Calculated properties

[HSE] I-Cu2MoS4 [I-42m]: theoretical smallest valence-to-conduction band separation at the same k-point = 2.25 eV, theoretical band gap in the presence of spin-orbit coupling = 1.89 eV
[HSE] monoclinic calcium molybdenum oxide CaMo₅O₈ [P2₁/c, #14]: theoretical smallest valence-to-conduction band separation at the same k-point = 0.75 eV, density ρ = 6.78 g/cm3
[HSE] monoclinic calcium vanadium oxide CaV₂O₆ [C2/m, #12]: theoretical smallest valence-to-conduction band separation at the same k-point = 4.23 eV
[HSE] osarsite (OsAsS) [P21/c]: theoretical smallest valence-to-conduction band separation at the same k-point = 2.17 eV, theoretical band gap in the presence of spin-orbit coupling = 1.74 eV; vs experiment: optical gap 1.3 eV (298 K, approximate, diffuse reflectance)
[HSE] monoclinic TlLaP₂S₆ [P2₁/c, #14]: theoretical smallest valence-to-conduction band separation at the same k-point = 3.65 eV, theoretical band gap in the presence of spin-orbit coupling = 3.53 eV
[HSE] monoclinic BaCuSiTe₃ [Pc, #7]: theoretical smallest valence-to-conduction band separation at the same k-point = 2.27 eV, theoretical band gap in the presence of spin-orbit coupling = 1.96 eV; vs experiment: BaCuSiTe3 (monoclinic): band gap 1.65 eV
[HSE] triclinic MgZr(PO₄)₂·4H₂O [P-1, #2]: theoretical smallest valence-to-conduction band separation at the same k-point = 6.48 eV
[HSE] Sr2BeO3 [C2/c]: theoretical smallest valence-to-conduction band separation at the same k-point = 5.26 eV
[HSE] monoclinic KTlCO₃ [C2/c, #15]: theoretical smallest valence-to-conduction band separation at the same k-point = 4.64 eV, theoretical band gap in the presence of spin-orbit coupling = 4.31 eV
[HSE] HfTi2N4 [Pnma]: theoretical smallest valence-to-conduction band separation at the same k-point = 0.72 eV, theoretical band gap in the presence of spin-orbit coupling = 0.70 eV
[HSE] orthorhombic Zn₂AlO₂N [Pca2₁, #29]: theoretical smallest valence-to-conduction band separation at the same k-point = 3.06 eV
[HSE] Mg2TiO4 [P4322]: theoretical smallest valence-to-conduction band separation at the same k-point = 5.23 eV
[HSE] monoclinic HfTeO₅ [C2/c, #15]: theoretical smallest valence-to-conduction band separation at the same k-point = 4.14 eV
[HSE] zinc-blende GeSi [F-43m, #216]: theoretical smallest valence-to-conduction band separation at the same k-point = 2.62 eV
[HSE] monoclinic strontium tin oxide Sr₆Sn₂O [P2₁/c, #14]: theoretical smallest valence-to-conduction band separation at the same k-point = 0.63 eV
[HSE] AuAlSe2 [P42/m]: theoretical smallest valence-to-conduction band separation at the same k-point = 3.91 eV
[HSE] BaPr2CuO5 [P4/mbm] (remark: 4f levels left out): theoretical smallest valence-to-conduction band separation at the same k-point = 3.77 eV, theoretical band gap in the presence of spin-orbit coupling = 3.59 eV
[HSE] tetragonal strontium lanthanum telluride SrLa₂Te₄ [I-42d, #122]: theoretical smallest valence-to-conduction band separation at the same k-point = 1.93 eV, theoretical band gap in the presence of spin-orbit coupling = 1.63 eV
[HSE] Mg2Si2SbP3 [C2]: theoretical smallest valence-to-conduction band separation at the same k-point = 1.60 eV, theoretical band gap in the presence of spin-orbit coupling = 1.57 eV, density ρ = 2.92 g/cm3, decomposition energy (negative if stable) = 62 meV/atom
[HSE] Cs2Mg3SnP4 [Ibam]: theoretical smallest valence-to-conduction band separation at the same k-point = 2.20 eV, theoretical band gap in the presence of spin-orbit coupling = 2.20 eV
[HSE] monoclinic barium yttrium oxide Ba₄Y₂O₇ [P2₁/c, #14]: theoretical smallest valence-to-conduction band separation at the same k-point = 4.54 eV
[HSE] orthorhombic scandium vanadium oxide ScVO₃ [Ibca, #73]: theoretical smallest valence-to-conduction band separation at the same k-point = 2.53 eV
[HSE] Zn2SnGeN4 [Pmn21]: theoretical smallest valence-to-conduction band separation at the same k-point = 1.95 eV, theoretical band gap in the presence of spin-orbit coupling = 1.95 eV
[DFT-LDA] tetragonal silver zinc indium sulfide AgZn₂InS₄ [I-42m, #121]: theoretical smallest valence-to-conduction band separation at the same k-point = 0.96 eV
[r²SCAN] monoclinic magnesium niobium nitride Mg₂NbN₃ [C2/c, #15]: theoretical smallest valence-to-conduction band separation at the same k-point = 2.33 eV
[r²SCAN] rhombohedral platinum selenide PtSe₂ [R-3m, #166]: theoretical smallest valence-to-conduction band separation at the same k-point = 1.10 eV
[HSE] monoclinic PtSi₇O₁₆ [C2, #5]: theoretical smallest valence-to-conduction band separation at the same k-point = 2.07 eV
[r²SCANh] rhombohedral MgZnSn₂(SO₄)₆ [R3, #146]: theoretical smallest valence-to-conduction band separation at the same k-point = 4.93 eV, theoretical band gap in the presence of spin-orbit coupling = 4.90 eV, density ρ = 3.33 g/cm3, decomposition energy (negative if stable) = -9 meV/atom
[HSEsol] monoclinic In₃AsTe₃ [Cm, #8]: theoretical smallest valence-to-conduction band separation at the same k-point = 0.43 eV, density ρ = 5.80 g/cm3, decomposition energy (negative if stable) = 9 meV/atom
[HSE] monoclinic (NH₃OH)₂C₄O₄N₁₀·H₂O [P2₁, #4]: theoretical smallest valence-to-conduction band separation at the same k-point = 4.14 eV
[HSE] hexagonal lanthanum tantalum oxide LaTa₇O₁₉ [P-6c2, #188]: theoretical smallest valence-to-conduction band separation at the same k-point = 4.72 eV
[r²SCAN] hexagonal Ta₄H₃Se₂S₆ [P-6m2, #187]: theoretical smallest valence-to-conduction band separation at the same k-point = 0.26 eV